Computed values

Task: estimate the r2SCAN+U result for MgFeCrO<sub>4</sub> (Imma).
Answer: N<sub>v</sub> at 300 K 3.2e+19 per cm³, ΔE to next VB (same spin) 0.20 eV and separation of the valence-band edges of the two spin channels 0.54 eV

Q: What does r2SCAN+rVV10 give for C<sub>26</sub>H<sub>32</sub>Cl<sub>2</sub>MnN<sub>4</sub>O<sub>2</sub> (P-1)?
A: The N<sub>v</sub> at 300 K is 2e+20 per cm³, the ΔE to next VB (same spin) is 0.26 eV and the separation of the valence-band edges of the two spin channels is 0.93 eV.

Task: estimate the r2SCAN+rVV10 result for C<sub>16</sub>H<sub>14</sub>FeN<sub>6</sub>S<sub>4</sub> (P-1).
Answer: N<sub>v</sub> at 300 K 4.6e+20 per cm³, ΔE to next VB (same spin) 1.82 eV and separation of the valence-band edges of the two spin channels 1.04 eV

Q: What does r²SCAN give for Fr4TcO5 (I4)?
A: The N<sub>v</sub> at 300 K is 2.7e+20 per cm³, the ΔE to next VB (same spin) is 1.74 eV and the separation of the valence-band edges of the two spin channels is 1.50 eV.